crystal	space group	system	method	remark	distance from the Ce atom to its nearest neighbour, N (charge +2) [Å]	displacement of the Ce atom from the lattice site (charge +2) [Å]
InAl7N8	Cm	point defect Ce_In, ordered phase of the alloy	DFT-r2SCAN	this charge state isn't settled	2.13	0.19